Computed values

r²SCANh run on tetragonal CuAgHgSiS₄ (I4̄, #82) finished: mixing enthalpy with respect to I4̄2m Ag₂HgSiS₄ and I4̄2m Cu₂HgSiS₄ = 3.254 meV/atom